Calculated properties

interstitial H at the Σ7 (321)[-111] symmetric tilt grain boundary in CsCl-type NiAl, GB solute coverage = 1.09 atoms nm⁻² | DFT (r2SCAN) | shortest H–Ni interatomic distance 1.68 Å | shortest H–Al interatomic distance 1.99 Å | increase in normal expansion over the pure, solute-free grain boundary 0.04 Å